At the PBEsol level, Pr2TiCoO6 (space group Fm-3m) shows a density of states within about 0.2 eV of the Fermi energy of 1.917 states/eV per atom, a spin polarisation of the electronic states near the Fermi level of 83.49 % and a largest on-site spin moment of 2.072 μ_B. At the PBEsol level, MgTl2As2 (space group R-3m) shows a density of states within about 0.2 eV of the Fermi energy of 0.339 states/eV per atom. According to PBEsol, LiIn (space group Pm-3m, cubic) (on the lattice of LiPb) has a density of states within about 0.2 eV of the Fermi energy of 0.372 states/eV per atom and a mean Fermi speed of 11.57 10⁵ m/s. At the PBEsol level, Pt2LaZn (space group P4/mmm) shows a density of states within about 0.2 eV of the Fermi energy of 0.419 states/eV per atom and a mean Fermi speed of 6.192 10⁵ m/s. According to revPBE+D3(BJ), GaB2Sb3 (space group P3m1, trigonal) has a density of states within about 0.2 eV of the Fermi energy of 0.105 states/eV per atom. According to SCAN, Ru5Pt3 (space group P-6m2, hexagonal) (+2.4% biaxial strain in the (0001) plane) has a density of states within about 0.2 eV of the Fermi energy of 1.118 states/eV per atom. According to PBEsol, HfWC2 (space group R-3m, rhombohedral) has a density of states within about 0.2 eV of the Fermi energy of 0.274 states/eV per atom and a mean Fermi speed of 6.222 10⁵ m/s. According to PBEsol, Ta2WMo2 (space group Fmmm) (+3% biaxial strain in the (001) plane, other dimensions held) has a density of states within about 0.2 eV of the Fermi energy of 0.592 states/eV per atom, an E(ε) − E(0) of 47.99 meV per atom and an average in-plane stress (tensile positive) of 14.85 GPa. According to r²SCAN+rVV10, TaWS3Se (space group P3m1, trigonal) has a density of states within about 0.2 eV of the Fermi energy of 0.390 states/eV per atom. At the PBE level, BiNbTe4 (space group P-6m2) shows a density of states within about 0.2 eV of the Fermi energy of 0.863 states/eV per atom. At the r2SCAN level, Pt3Hg (space group Pm-3m) shows a density of states within about 0.2 eV of the Fermi energy of 0.952 states/eV per atom and a mean Fermi speed of 4.011 10⁵ m/s. At the PBE level, MnFe4Ni5 (space group P2/m, monoclinic) shows a density of states within about 0.2 eV of the Fermi energy of 0.836 states/eV per atom, a spin polarisation of the electronic states near the Fermi level of 5.11 % and a largest on-site spin moment of 2.541 μ_B.